First-principles data

r2SCAN ΔSCF on r2SCAN+rVV10 geometries run on p(2×1)-O/Mo(110) (0.5 ML, threefold hollow), C atom (in CH3O; bonded to 3 H and O) of reacted SiMe3(OMe) (split into C3H9Si (on O) and CH3O (on Mo)), coverage 0.89 per nm² (remark: not checked against measurements; other products may be lower) finished: core-level C 1s binding-energy shift (relative to C bonded to 3 H and O in gaseous SiMe3(OMe), after adding the adsorbate-free surface's work function) = -0.86 eV, initial-state part of the C 1s shift (relative to C bonded to 3 H and O in gaseous SiMe3(OMe), after adding the adsorbate-free surface's work function) = 1.52 eV, final-state (screening) part of the C 1s shift (relative to C bonded to 3 H and O in gaseous SiMe3(OMe), after adding the adsorbate-free surface's work function) = -2.38 eV
DFT (r2SCAN) run on V_O + 2 H near the a-Al2O3/a-InGaZnO4 interface, 2.5 Å into the amorphous InGaZnO4 from interface 2 (remark: one site in one model; the glass itself may hold the carrier; the passivant doesn't stay bonded at the defect; includes a wider rearrangement of the stack; an unsure charge correction; the same calculation in HSE06 missed its lab check) finished: E(+4/+2) − E_V, with E_V of amorphous InGaZnO4 = 1.30 eV
HSE06 on r2SCAN+rVV10 geometries run on a parallel bilayer of WS2 in AbA BcB stacking, sites lettered from the bottom, anions in capitals (remark: not checked against measurements) finished: VB1–VB2 splitting at K = 54 meV, change in average atomic-site electrostatic potential from the bottom layer to the top layer = -47.3 mV
a collision-limit estimate on r2SCAN-D4//PBE0-D3(BJ) run on gas-phase reaction GeCl2(PH3) → GeCl2 + PH3 (remark: not checked against measurements) finished: log10 of an upper bound on the high-pressure rate constant in s⁻¹ at 200 °C = 11.9, log10 of an upper bound on the high-pressure rate constant in s⁻¹ at 300 °C = 12.7
ωB97M-V//r2SCAN+rVV10 run on a-Al2O3 with an areal fluorine density of 7.2×10¹⁴ cm⁻², reaction Al(hfac)* + F* + Hhfac(g) → Al(hfac)2* + HF(g) at a top Al atom (originally bonded to 2 O and 2 F), 1.11 nm² cell (remark: not checked against measurements; a state may be metastable; crowded by its periodic images; one patch of a glass that a learned potential made; the surface is metastable, as it has a lower form) finished: reaction energy of ligand uptake = -0.18 eV
RPBE on rescaled r2SCAN geometries run on one nitrogen atom introduced into the amorphous Ti37Al27C36 structure, in one cell, at the most stable site, with nearby atoms Al 1.95, Ti 2.04, Ti 2.07, Ti 2.16, Ti 2.23, Ti 2.50 Å away, without zero-point energy (remark: not checked against measurements; the glass itself settled at a site, which makes this unsure; a learned potential made the glass) finished: ΔE_sol per atom from N2(g) at the lowest-energy site = -1.81 eV
rev-vdW-DF2 run on subsurface interstitial N under the Ru(0001) surface, the most weakly bound atom of an adsorbed layer of 5.2 N atoms/nm² (3 per cell), with the others left on the surface, most stable site 2.15 to 4.3 Å deep (remark: this method missed its lab check on pure metals) finished: ΔE vs. N(ads) = 2.18 eV
r2SCAN-D4//ωB97M-V run on the gas-phase reaction AlEt2Cl + H2O → AlEt2(OH) + HCl (remark: not checked against measurements; the saddle lies below the separated products; the reactants first form a complex; the barrier from the reactants' complex may be much higher) finished: one-step barrier height in enthalpy at 298 K with respect to the free reactants = -10.5 kJ/mol
RPBE//rev-vdW-DF2 run on elementary step SiH3OCH(CH3)2* → SiH2OCH(CH3)2* + H* over the silicon-terminated (021) facet of C49-phase TiSi2 (axis convention a < c < b) (remark: the barrier may be too low, as DFT didn't follow the whole path) finished: E_TS relative to the gas-phase reactant = 0.49 eV
CCSD(T)//ωB97X-D3(BJ) run on the gas-phase dissociation GeFCl3 → GeFCl2 + Cl (remark: not checked against measurements) finished: dissociation energy at 0 K = 3.92 eV
r2SCAN with HSE06 band edges run on Ta3N5 (Cmcm), Ru on Ta's site, on the 8f site with 6 N neighbours at a mean 2.09 Å (remark: less sure for a partly filled d or f shell) finished: (3+/+) defect level above the top of the valence band = 0.67 eV, (3+/+) defect level below the bottom of the conduction band = 1.61 eV, (+/0) defect level above the top of the valence band = 0.80 eV, (+/0) defect level below the bottom of the conduction band = 1.47 eV
r2SCAN-D4/SMD//B3LYP-D4 run on the aqueous cleavage of the Si-Cl bond of Si(OSiH3)(OH)2-Cl (a cluster model of SiO2 with leftover Cl) by OH⁻, 3 further explicit waters, etchant at 1 mol/L, direct path with no adduct (remark: this method missed its lab check) finished: Gibbs energy change ΔG for forming the prereaction complex from the separated reactants at 25 °C = -35.2 kJ/mol, G(TS) − G(separated reactants) at 25 °C for forming Si-O and breaking Si-Cl = 14.3 kJ/mol, free energy of the product complex with respect to the isolated reactants at 25 °C = -120.4 kJ/mol